First-principles data

diamond-cubic germanium [Fd3̄m], mercury substitutional, spin magnetic moments of 2 and 1 μB in charge states 0 and -1, respectively by HSE06 (remark: the spin is unsure; less sure for a partly filled level; depends on the cell's size; such values missed their lab check) -> relaxation energy (charge 0, from the geometry of charge -1) 0.03 eV, Huang Rhys factor (charge 0, from the geometry of charge -1) 2.5, effective phonon energy (charge 0, along the 0/-1 configuration coordinate) 13 meV, relaxation energy (charge -1, from the geometry of charge 0) 0.04 eV, Huang Rhys factor (charge -1, from the geometry of charge 0) 2.9, effective phonon energy (charge -1, along the 0/-1 configuration coordinate) 15 meV
4-atom Co cluster on α-SiO₂(101) (cristobalite) with a surface F density of 4.9 nm⁻², no reaction with the surface by r2SCAN+rVV10 (remark: this method missed its lab check; rests on an intact structure that is metastable against reacting with the surface; the flat form isn't level) -> energy of the heaped or upright form less the flat-lying form -0.27 eV
amorphous In-Ga-Zn oxide (In:Ga:Zn = 4:2:3), In atom (bonded to 6 O; 2.76 Å from the defect) at interstitial H (charge -1; as a hydroxyl; nearest metals Zn at 2.4 Å, Zn at 2.6 Å, Ga at 2.7 Å, In at 2.8 Å and In at 2.8 Å) by r2SCAN (remark: not checked against measurements; a learned potential made the glass; metals trap two of the electrons, and in HSE06 such forms are almost never as stable as charge +1; without the cell's charged background, about 0.2 eV higher per unit of positive charge; with the core hole its sign may differ) -> initial-state In 1s binding-energy shift (relative to its element's mean in the defect-free film) -0.05 eV, initial-state In 1s binding-energy shift (relative to the same atom without the defect) -0.06 eV
lone tin atom on a free-standing one-layer InSe membrane with one missing Se atom in the top face, adatom binding site reached from the lower side by r2SCAN+rVV10 -> Hirshfeld moment of Sn 0.00 μB, net spin moment 0 μB, shortest Sn-Se distance 2.70 Å
4H-silicon carbide [P6₃mc], copper-for-silicon substitution, 4H polytype, charge -1, spin 1, on the hexagonal site of Si, about C3v symmetry, nucleus: C with 4 Si at 1.88 to 1.89 Å, 4.8 Å from the atom with the most spin, mean of 3 alike by HSE06 (remark: not fully relaxed) -> principal ¹³C hyperfine value (smallest in size) 1.67 MHz, principal ¹³C hyperfine value (middle in size) 1.77 MHz, principal ¹³C hyperfine value (largest in size) 4.39 MHz, core-polarization part of the isotropic ¹³C hyperfine coupling -0.80 MHz
carbon (C) [Fd3̄m], gallium substitutional, ground-state structure at each charge state q by r2SCAN -> relaxation volume (charge +1, Fermi level at the valence band top) 10.9 Å³, relaxation volume (charge +1, Fermi level at the conduction band bottom) 11.7 Å³, slope of the formation energy with tensile biaxial strain in the (001) plane (charge +1, Fermi level at the valence band top) -547 meV/%, slope of the formation energy with tensile strain under uniaxial stress along [110] (charge +1, Fermi level at the valence band top, minimum over orientations) -300 meV/%, slope of the formation energy with tensile strain under uniaxial stress along [110] (charge +1, Fermi level at the valence band top, maximum over orientations) -240 meV/%
wurtzite GaN [P63mc], Pd on Ga's site, net spin 2 μB at charge +1 and 3 μB at charge 0 by DD-r2SCAN (remark: from an extrapolated curve; such barriers missed their lab check, and real ones can be far lower) -> classical capture barrier from the configuration-coordinate curves (hole capture at charge 0) 0.04 eV
reaction of MoF₆ with HI to form MoF₅I and HF in the gas phase by PBE0-D3(BJ)//ωB97X-D3(BJ) (remark: the same calculation in ωB97M-V missed its lab check on transition metals' reaction enthalpies) -> reaction enthalpy at 298 K 29.0 kJ/mol
a-InGaZnO₄ (cooling rate 3 K/ps), 14 O atoms (those within 4 Å of the defect) at an O vacancy (charge 0; the missing O was bonded to 1 In, 1 Ga and 1 Zn; nearest metals Ga at 1.5 Å, Zn at 1.8 Å, In at 1.8 Å, In at 3.4 Å and Zn at 3.4 Å) by r2SCAN (remark: not checked against measurements; a learned potential made the glass) -> mean initial-state O 1s binding-energy shift (relative to the same atoms without the defect) 0.01 eV
amorphous Si3N4 with 4.3 NH2 and 4.3 NH per nm², reaction NH2* + phenol → OPh* + NH3, 1.16 nm² cell, gas at 10 Pa by transition-state theory on optB88-vdW//r2SCAN+rVV10 (remark: r2SCAN+rVV10 missed its lab check on sticking probabilities; its edge-sharing tetrahedra may be unusually reactive; one patch of a glass that a learned potential made; the slab has a lower form; with estimated vibrations) -> Arrhenius activation energy of the reaction from the adsorbed state (250 °C) 1.16 eV, log10 of the rate constant of the reaction from the adsorbed state in s⁻¹ (250 °C) 1.2, log10 of the reverse rate constant in s⁻¹ (250 °C) -0.1, log10 of the reaction probability per collision (250 °C) -6.3
non-crystalline In–Ga–Zn oxide with [In]:[Ga]:[Zn] = 2:3:1, Ga atom (neighbours O at 1.89, 1.90, 1.90 and 2.00 Å; H at 1.69 Å; nearest metal Ga at 2.87 Å; 1.69 Å from the defect) at an O vacancy holding one H (charge -1; as H on metal; the missing O was bonded to 1 In and 2 Ga; nearest metals Ga at 2.0 Å, In at 2.1 Å, Ga at 2.2 Å, Ga at 2.6 Å and Ga at 3.4 Å) by HSE06 on r2SCAN geometries (remark: such values missed their lab check; a learned potential made the glass; it may ionize in a larger cell; metals trap two of the electrons, and in HSE06 such forms are almost never as stable as charge +1) -> quadrupole coupling C_Q of ⁷¹Ga 18.5 MHz, field-gradient asymmetry η 0.28
AlN(0001), with NH2 on three in four of the top Al atoms and NH3 on the rest, reaction RuCpEt(CO)2 → Ru(C5H5)Et(CO)* + CO (RuCpEt(CO)2 = dicarbonyl(cyclopentadienyl)(ethyl)ruthenium), 1.00 nm² cell, gas at 10 Pa by transition-state theory on optB88-vdW//r2SCAN+rVV10 (remark: r2SCAN+rVV10 missed its lab check on sticking probabilities; a lower path may exist; the polar slab has an unscreened field) -> Arrhenius activation energy of the reaction from the adsorbed state (250 °C) 2.05 eV, log10 of the rate constant of the reaction from the adsorbed state in s⁻¹ (250 °C) -5.9, log10 of the reverse rate constant in s⁻¹ (250 °C) 7.6, log10 of the reaction probability per collision (250 °C) -17.5
the hcp Ru(0001) / 7.2 C atoms per nm² / CsCl-type RuAl(110) junction, listed from the bottom up, matched at 15:8 surface cells, strained by up to 2%, close-packed rows parallel by PBEsol (remark: the same calculation in r2SCAN missed its lab check; an idealized interface) -> work of separation (at the weakest cut) 4.21 J/m²
a free-standing (100) film of 8 cation layers cut from tetragonal (P42/nmc) ZrO2, indexed on a 3.6 × 3.6 × 5.2 Å cell, with 2 H2O taken up on each face per 37 Å² cell by one-shot HSE06 on r2SCAN+rVV10 orbitals and geometries (remark: the same calculation in r2SCAN+rVV10 missed its lab check; rough, as the bare film leaves this phase) -> energy change from the bare film (per H2O taken up, negative if favorable) -1.153 eV
non-crystalline In–Ga–Zn oxide with [In]:[Ga]:[Zn] = 4:1:1, In atom (bonded to 5 O; 2.79 Å from the defect) at interstitial H (charge -1; as H on metal; nearest metals Zn at 1.8 Å, In at 1.8 Å, In at 2.8 Å, Ga at 2.9 Å and In at 3.0 Å) by LAK on r2SCAN geometries (remark: such values missed their lab check, which had only other elements; a learned potential made the glass; usually not the lowest form at this charge; the sign means little, as η is near 1) -> quadrupole coupling C_Q of ¹¹⁵In -72 MHz
oxygen–fluorine neutral-atom pair in isolation, zero of energy at infinitely separated atoms, lowest electronic state obtained by scalar-relativistic Hartree-Fock (remark: not checked against measurements) -> interaction energy (0.07 Å apart) 9413.9 eV, interaction energy (0.1 Å apart) 5606.8 eV, interaction energy (0.125 Å apart) 3929.5 eV, interaction energy (0.15 Å apart) 2881.8 eV, interaction energy (0.2 Å apart) 1716.7 eV, interaction energy (0.25 Å apart) 1128.2 eV
non-crystalline In–Ga–Zn oxide with [In]:[Ga]:[Zn] = 1:1:4, O atom (bonded to 4 Zn at 1.95 to 2.05 Å), defect-free, melt-quenched sample 3 by LAK on r2SCAN geometries (remark: such values missed their lab check; a learned potential made the glass) -> quadrupole coupling C_Q of ¹⁷O -1.92 MHz
adsorbate-free Ru(0001), F atom (bonded to C; F-C 1.35 Å; one of 3 alike) of intact adsorbed hexafluoroacetylacetone (enol), adsorbed at a surface density of 0.99 × 10¹⁴ per cm² by r2SCAN ΔSCF on r2SCAN+rVV10 geometries (remark: not checked against measurements) -> core-level F 1s binding-energy shift (relative to F bonded to C in gaseous Hhfac, 1.35 Å from its heavy neighbour, after adding the adsorbate-free surface's work function) -2.21 eV, initial-state part of the F 1s shift (relative to F bonded to C in gaseous Hhfac, 1.35 Å from its heavy neighbour, after adding the adsorbate-free surface's work function) -0.25 eV, final-state (screening) part of the F 1s shift (relative to F bonded to C in gaseous Hhfac, 1.35 Å from its heavy neighbour, after adding the adsorbate-free surface's work function) -1.96 eV
HZO (HfZrO₄) [Pc], Cᵢ migration, an ordered alloy, path: the lowest for long-range travel along one line, charge -2 by HSE06 (remark: a rival form or path lies close; not checked against measurements) -> lowest principal value of the saddle's elastic dipole less the ground state's orientation average (positive if it expands the crystal) -12.6 eV, middle principal value of the saddle's elastic dipole less the ground state's orientation average (positive if it expands the crystal) -4.5 eV, highest principal value of the saddle's elastic dipole less the ground state's orientation average (positive if it expands the crystal) 7.4 eV
polar orthorhombic (Pca21) HfO2 with Al on 12.5% of the cation sites and compensating vacancies on 3.12% of the O sites, with the dopants filling adjacent cation planes in turn, normal to the polar phase's c axis, stress-free, Hf28Al4O62 cell, single domain, axis 1 the long one and 3 along the polarization as counted from fluorite by LDA (remark: not checked against measurements) -> elastic constant C11 336 GPa, elastic constant C22 392 GPa, elastic constant C33 398 GPa, elastic constant C23 137 GPa, elastic constant C13 104 GPa, elastic constant C12 137 GPa
the gas-phase dissociative ionization e⁻ + Si(GeH3)Cl3 → Si(GeH3)Cl2 + Cl⁺ + 2 e⁻ by CCSD(T)//ωB97X-D3(BJ) (remark: not checked against measurements) -> thermochemical threshold energy at 0 K 17.50 eV
non-crystalline HfO₂ with 6.7 surface OH groups per square nanometer, reaction [C4H9S]* + Hf(NEtMe)4 → NEtMe* + [C4H9S]Hf(NEtMe)3 (Hf(NEtMe)4 = tetrakis(ethylmethylamido)hafnium) at a full inhibitor layer of butanethiol (bound by BuSH + OH* → C4H9S* + H2O; 3.3 per nm²), less one molecule per cell,, 1.19 nm² supercell by ωB97M-V//r2SCAN+rVV10 (remark: not checked against measurements; one patch of a glass that a learned potential made) -> reaction energy (from the separated reactants to the adsorbed products) 0.16 eV
N₂H₄* → 2 NH₂* on Cl-precovered Rh(111) (6.0 Cl/nm²), surface cell area 1.01 nm² by r2SCAN+rVV10//rev-vdW-DF2 (remark: the same calculation in rev-vdW-DF2 missed its lab check on clean surfaces' barriers; the barrier may be too low, as DFT didn't follow the whole path; the slab's lower magnetic state isn't used) -> activation barrier from the adsorbed reactant 0.95 eV, reverse activation barrier from the separately adsorbed products 1.59 eV, energy of the transition state less that on the clean surface, both relative to the gas 0.21 eV
silicon–iodine neutral-atom pair in isolation, lowest-energy state found, classical scattering from the repulsive branch, as a function of c.m. collision energy by scalar-relativistic PBE0 (remark: not checked against measurements) -> momentum-transfer cross section (at 100 eV) 4.38 Å², momentum-transfer cross section (at 300 eV) 2.52 Å², momentum-transfer cross section (at 1000 eV) 1.28 Å², momentum-transfer cross section (at 3000 eV) 0.603 Å²